Computed values

formula, space group, system, theory, remark, result
Co1 Fe2 Ni2, "I4mm, #107", -, DFT (PBEsol), doubtful, density of states N(E) averaged over approximately EF ± 0.2 eV 0.968 states/eV per atom; degree of spin polarisation around EF -49.38 %
Ag1 Co1 Pt1 Ru1, "Pmmm, #47", -, MACE-MPA-0 (machine-learned potential), without LO-TO splitting, ω_max(Γ) 209 cm-1
Sn3S2Se4, C2/m, +0.5% biaxial strain in the (100) plane, optB88-vdW, -, E_strained − E_unstrained 0.275 meV/atom; mean in-plane stress (negative in compression) 0.320 GPa
Hf1 O6 Sr2 Ti1, "Fm3̄m, #225", under biaxial strain of -1% in the (001) plane, PET-OMAD-S (machine-learned potential), -, E_strained − E_unstrained 3.094 meV/atom; mean in-plane stress (negative in compression) -3.988 GPa
Ca1 Hf2 O6 Sr1, "P4/mmm, #123", -, optB88-vdW, -, V/N 13.7 Å^3/atom
α-Ti, "P6₃/mmc, #194", under biaxial strain of +2.4% in the (0001) plane, LDA (VWN), -, density of states N(E) averaged over approximately EF ± 0.2 eV 1.123 states/eV per atom
LiInTe2, R3m, -, PET-OMat-S (machine-learned potential), -, G_VRH 3.38 GPa; modulus of elasticity (Hill average) 9.61 GPa; elastic stiffness coefficient c11 38.34 GPa; elastic stiffness coefficient c12 25.23 GPa; elastic stiffness coefficient c13 10.79 GPa; elastic stiffness coefficient c33 24.66 GPa
Nb1 O8 V2 W1, "Cmm2, #35", spin polarization neglected, DFT-LDA, -, calculated band gap Eg 0.00 eV
Al2 Se1 Te1, "R3m, #160", -, LDA (VWN), -, directionally averaged hole effective mass (harmonic mean) 0.298 m_0
Br2 Hg1, -, isolated sheet, DFT-LDA, -, electron effective mass m* 0.48 m_0
Ba1 O6 Pb1 Sn1 Zr1, "Pmm2, #25", -, DFT (PBE), -, ΔHf -2.45 eV/atom
Mn1 O3 Sn1, "R3c, #161", under 2.5 GPa pressure, DFT (PBEsol), doubtful, density of states N(E) averaged over approximately EF ± 0.2 eV 0.098 states/eV per atom; degree of spin polarisation around EF 79.05 %